Calculated properties

compound & symmetry & case & method & remark & result \\
\hline
gaseous Sn(SH)3 & - & name: tris(sulfanyl)tin & binary-encounter-Bethe (BEB) theory on Hartree-Fock orbitals with an ωB97M-V threshold & not checked against measurements & maximum total ionisation cross section by electron impact 15.8 Å²; electron energy E_max at peak ionization cross section 59 eV \\
amorphous Al2O3 surface with an OH density of 7.2 nm⁻² & - & reaction Hf(NEtMe)4 → Hf(NEtMe)3* + NEtMe* (Hf(NEtMe)4 = tetrakis(ethylmethylamido)hafnium), in-plane cell area 2.22 nm², pressure of the gas 10 Pa & transition-state theory on rev-vdW-DF2//r²SCAN+rVV10 & this method missed its lab check on sticking probabilities; includes a surface proton's move; one patch of a glass that a learned potential made; the product can fall back, so it assumes a further step that takes 1 s; the slab has a lower form; with estimated vibrations & base-10 logarithm of the per-site net rate in s⁻¹ at 150 °C, assuming no competing reactions -4.6; base-10 logarithm of the per-site net rate in s⁻¹ at 250 °C, assuming no competing reactions -7.1; base-10 logarithm of the per-site net rate in s⁻¹ at 350 °C, assuming no competing reactions -8.8; base-10 logarithm of the per-site net rate in s⁻¹ at 450 °C, assuming no competing reactions -10.1 \\
formation of [Zr(C2H4NO2)(OH)3(H2O)] from [Zr(OH)4(H2O)2] and C2H5NO2 in aqueous solution with release of 2 H2O & - & ligand, in any protonation state: glycinate & ωB97M-V/SMD//B3LYP-D4 with 12 explicit outer waters & not checked against measurements, and ωB97M-V/SMD's mean absolute error on binding constants is 1.8 log units & common logarithm of the reaction equilibrium constant at 25 °C 1.4; ΔrG⦵(25 °C) -8.2 kJ mol⁻¹ \\
amorphous Si3N4 surface with 4.3 NH2 nm⁻² and 4.3 NH nm⁻² & - & reaction Ru(tmm)(CO)3 → Ru(tmm)(CO)2* + CO (Ru(tmm)(CO)3 = tricarbonyl(trimethylenemethane)ruthenium) at a full inhibitor layer of methanesulfonic acid (bound by MeSO3H + NH2* → CH3SO3* + NH3; 3.4 per nm²), less one molecule per cell,, in-plane cell area 1.16 nm², pressure of the gas 10 Pa & transition-state theory on r²SCAN+rVV10 & not checked against measurements; an unconfirmed saddle; its edge-sharing tetrahedra may be unusually reactive; one patch of a glass that a learned potential made; the slab has a lower form; with estimated vibrations & base-10 logarithm of the per-site net rate in s⁻¹ at 150 °C, assuming no competing reactions -16.4; base-10 logarithm of the per-site net rate in s⁻¹ at 250 °C, assuming no competing reactions -13.3; base-10 logarithm of the per-site net rate in s⁻¹ at 350 °C, assuming no competing reactions -11.2 \\
aqueous [RuF(H2O)5]²⁺ ion & - & octahedral, spin multiplicity 2 & B3LYP-D4/C-PCM with no outer waters & - & bond distance R(Ru–F) 1.927 Å; minimum Ru–O(H2O) bond distance 2.039 Å; greatest ruthenium–oxygen bond length to an aqua ligand 2.094 Å \\
Al4Ca & I4/mmm, tetragonal & 0.2 atomic percent excess calcium & PBEsol + dilute-defect thermodynamics & the same calculation in r2SCAN missed its lab check on diffusion in compounds; a lower path may exist & effective activation energy for Ca-vacancy-mediated diffusion in the basal plane at 300 °C (formation + migration) 4.81 eV; apparent basal-plane diffusion activation energy at 300 °C, Al antisite–vacancy complex mechanism, formation plus migration 6.08 eV; effective Ea of diffusion by the divacancy mechanism at 300 °C, basal plane, sum of formation and migration energies 4.06 eV; effective activation energy for Ca interstitial-mediated diffusion in the basal plane at 300 °C (formation + migration) 3.40 eV \\
Si2N2O & Cmc21 & Fe on Si's site, charge -1, spin 5/2, about C1 symmetry, nucleus: Fe with 1 O at 1.82 Å and 3 N at 1.89 to 1.91 Å, part of the defect and with the most spin & PBEsol on HSE06 geometries & - & spin density integrated over the atom's Voronoi cell 3.868 electrons \\
TiN(100) (clean surface) & - & reaction Zr(NMe2)4 → C8H23N4Zr* + H* (by C-H scission, on the surface's metal atoms; Zr(NMe2)4 = tetrakis(dimethylamido)zirconium) at a full inhibitor layer of aniline (bound by aniline → C6H6N* + ½ H2; 4.5 per nm²), supercell area of 1.78 nm² & r²SCAN+rVV10 & not checked against measurements; a higher saddle may lie on the way; an unconfirmed saddle & transition-state energy referenced to the reactants at infinite separation 2.33 eV; transition-state energy difference between the inhibited and uninhibited surfaces (inhibited − uninhibited, each at its best site) 4.63 eV \\
Ge:Sb (Fd-3m, [Sb] = 8.1×10²⁰ cm⁻³, 1.85% of Ge sites) & - & neutral dopants arranged periodically, fixed undoped r2SCAN cell, without spin-orbit interaction, Ec evaluated at L & LAK on r²SCAN geometries & the same calculation in HSE06 missed its lab check & calculated change in Eg with doping (host-like valence edge to host-like conduction edge) -0.009 eV \\
the (10-11) twin boundary in WC-type WC & - & - & DFT (r2SCAN) & - & radius of the largest interstitial hole, to the nearest nucleus 2.10 Å \\
amorphous SiO2 with 4.1×10¹⁴ F atoms/cm² & - & ligand transfer F* + HCl → Cl* + HF, which hands Cl to a top Si atom (originally bonded to 3 O and 1 F), cell area 1.45 nm² & r²SCAN+rVV10 & one patch of a glass that a learned potential made & zero-point energy correction to the activation barrier, relative to the adsorbed state -0.05 eV; zero-point energy correction to the transition-state energy, relative to the separated reactants -0.01 eV; zero-point vibrational energy correction to the adsorption energy before reaction 0.04 eV; zero-point energy correction to the reaction energy, from separated reactants to separated products 0.03 eV \\
Si & - & As interstitial defect, charge 0, spin 1/2, about Cs symmetry, nucleus: Si with 4 Si at 2.31 to 2.36 Å, 3.77 Å from the atom with the most spin, mean of 2 alike & DD-PBE0 on HSE06 geometries & the isotropic part lacks core polarization & A_iso(²⁹Si) -37.2 MHz; ²⁹Si dipolar hyperfine coupling T (A∥ = a_iso + 2T) -1.89 MHz \\
splitting of the silicon model compound Si(SiH3)2(OH)-SiH3 at the Si-Si bond by HF in water & - & explicit solvation by 2 further H2O, 1 mol dm⁻³ etchant, by an associative mechanism & PBE0-D3(BJ)/SMD//B3LYP-D4 & this method missed its lab check & Gibbs free energy barrier at 25 °C (largest rise from the reactants or any preceding minimum) 109.2 kJ mol⁻¹; log10 of the per-bond transition state theory rate in s⁻¹ at 25 °C in 1 M etchant -6.3 \\
Rh(CH3)(PF3)2* fragmentation step giving Rh(PF3)2* + CH3* on an Rh(111) slab & - & - & harmonic transition-state theory on optB88-vdW//rev-vdW-DF2 & the same calculation in rev-vdW-DF2 missed its lab check on barriers; DFT didn't follow the whole path & base-10 logarithm of the forward reaction rate constant in s⁻¹ at 200 °C 10.4; base-10 logarithm of the forward reaction rate constant in s⁻¹ at 300 °C 10.8; base-10 logarithm of the forward reaction rate constant in s⁻¹ at 400 °C 11.0; log10 kb (s⁻¹ per site, unit coverages) at 300 °C 10.8 \\
Au & Fm-3m, cubic & O at a vacancy trap site & DFT (r2SCAN) & not checked against measurements & log10 of the vacancy concentration per host atom required to trap 50% of the O at 100 °C -6.1; log10 of the vacancy concentration per host atom required to trap 50% of the O at 400 °C -3.8; log10 of the vacancy concentration per host atom required to trap 50% of the O at 800 °C -2.7 \\
a single Mo adatom on Ta(110) with Ru in a quarter of its top layer & - & - & transition-state theory on RPBE with r²SCAN+rVV10's prefactor & not checked against measurements; the added element's arrangement is assumed; the prefactor is assumed, and may be tenfold off & surface exchange rate per path for the adatom at 25 °C 3e-06 s⁻¹; surface exchange rate per path for the adatom at 100 °C 0.014 s⁻¹; surface exchange rate per path for the adatom at 250 °C 220 s⁻¹; surface exchange rate per path for the adatom at 400 °C 47000 s⁻¹ \\